We ran HSE06 on HgBiO₂Br (C2/c) and found that its computed band gap is 2.8 eV.
We ran HSE06 on Tm₄Ba₃O₉ (R3) (remark: 4f levels left out) and found that its computed lowest direct bandgap is 5.19 eV.
When VYb₂O₄ (Pbca) is calculated with r²SCAN+U, the ρ is 8.82 g cm⁻³, the formation energy with respect to competing phases is -6 meV atom⁻¹ and the Fermi-level density of states is 1.22 per eV per atom.
We ran r²SCAN+rVV10 on Hg₂BrCl (I4mm) and found that its ρ is 7.55 g cm⁻³, its formation energy with respect to competing phases is 3 meV atom⁻¹ and its energy of cohesion is 1.68 eV/atom.